Simulation summary

We ran r²SCAN on Sr2Ag5Zn5 in Pmmm and found that its elastic shear modulus is 27 GPa and its tensile modulus is 71 GPa.

When CuTaW3Se2S6 in P63mc is calculated with r2SCAN+rVV10, the elastic shear modulus is 39 GPa and the tensile modulus is 101 GPa.